Calculated properties

## LiTl2MnF6 (I4/mmm)
r2SCAN+U results
electron mass (in the ab plane): 4.3 m_e

## Rb2Ag2BaCl6 (C2/m)
r2SCAN+rVV10 results
electron mass (at 3° from the normal to the bc plane): 0.42 m_e
electron mass (along b): 0.52 m_e
electron mass (at 3° from c): 0.59 m_e

## K4Y3InS8 (R-3m)
r2SCAN+rVV10 results
electron mass (in the ab plane): 0.26 m_e
electron mass (along c): 1.0 m_e

## Li2HfZrO2N2 (P4/mmm)
r²SCAN results
electron mass (in the ab plane): 0.057 m_e
electron mass (along c): 13 m_e